{"compound": "Ti(CO3)2", "space_group": "P21/c", "method": "r2SCAN", "principal component of the electric field gradient at the titanium site [×10²¹ V/m²]": -2.46, "ηQ(Ti)": 0.83, "unsigned quadrupole coupling constant (QCC) of Ti [MHz]": 14.7, "maximum titanium nuclear quadrupole resonance (NQR) frequency [MHz]": 2.92, "principal component of the electric field gradient at the carbon site [×10²¹ V/m²]": 2.68, "ηQ(C)": 0.22}
{"compound": "PtSbSe", "space_group": "P3m1", "method": "r2SCAN", "formation enthalpy [eV atom⁻¹]": -0.39}
{"compound": "ordered Hf0.5Zr1.5Si", "space_group": "Fmm2", "method": "r2SCAN", "CIELAB lightness L*": 76, "CIELAB a* (+ red, − green)": 2, "colour coordinate b*": 1, "C* (CIELAB color)": 2}
{"compound": "NbNiSi", "space_group": "Pnma", "method": "r2SCAN", "abs. cross section per particle volume (small sphere in water, 400–700 nm) [μm²/μm³]": 12, "abs. cross section per particle volume (small sphere in water, 700–1350 nm) [μm²/μm³]": 4.3}
{"compound": "YMn4Ge6", "space_group": "I-42m", "method": "r2SCAN", "magnetic moment [μB/atom]": 0.00}
{"compound": "Y3Ru2Pd", "space_group": "P4/mmm", "system": "99Ru Mössbauer spectrum", "method": "r2SCAN", "δIS (Ru, rel. to Ru metal) [mm/s]": -0.18, "electric quadrupole interaction parameter eQV_zz for ruthenium [mm/s]": 0.12, "principal component of the electric field gradient at the ruthenium site [×10²¹ V/m²]": 1.49, "ηQ(Ru)": 0.00}
{"compound": "CBTS (BaCu2SnS4)", "space_group": "P3121", "method": "r2SCAN", "electron effective mass [m_e]": 0.19}
{"compound": "BaAg4Te3", "space_group": "P4/mmm", "method": "r2SCAN+rVV10 shifted to the HSE06 gap", "ordinary index no at 589 nm (E ⊥ c)": 3.44, "refractive index along the c axis at 589 nm": 4.81}
{"compound": "Ti2V2Rh", "space_group": "I4/mmm", "method": "r2SCAN", "logarithmic volume derivative of the magnetic moment": 10.3, "K [GPa]": 145}
{"compound": "Li4PbCoO6", "space_group": "C2", "method": "r2SCAN+U", "electron effective mass [m_e]": 4.40}
{"compound": "EuHgSn", "space_group": "P63mc", "method": "r2SCAN", "R(450 nm) [%]": 62, "R(550 nm) [%]": 65, "R(633 nm) [%]": 60, "R(650 nm) [%]": 58}
{"compound": "Rb2Cd3Br8", "space_group": "C2/m", "method": "r2SCAN+rVV10", "electron density-of-states effective mass [m_e]": 0.39, "CB effective density of states at 300 K [per cm³]": 6e+18, "energy difference between the first and second conduction bands [eV]": 0.98, "effective mass of holes [m_e]": 6.7, "hole DOS effective mass [m_e]": 11, "300 K effective density of valence-band states NV [per cm³]": 9.8e+20}